First-principles data

HSE06, on the structure from r²SCAN+U run on CuTiO3 (space group C2/m) finished: high-frequency dielectric constant ε∞ = 4.91
derived from the Bethe-Salpeter equation (on r²SCAN's bands) and from G0W0 with the Bethe-Salpeter equation (from r²SCAN) run on F2O6S4Te2 (space group P-1) finished: relative singlet–triplet splitting (ES − ET)/ES = 67 %
r²SCAN+rVV10 run on BeGeTeZr2 (space group P-6m2) finished: density = 6.98 g/cm3, E_hull (compound itself excluded from the hull) = -13 meV/atom, cohesive energy of the solid = 5.37 eV/atom, density of states at the Fermi energy = 0.26 per eV per atom
DFT-HSE06 run on InAlN2 (space group Pna21) finished: theoretical band gap = 2.8 eV [experimental value: Al0.5In0.5N (alloy, wurtzite, P63mc): optical gap 2.56 eV (film, sputtered on sapphire, degenerate n-type 10^20-10^21 cm-3, Burstein-Moss shifted)]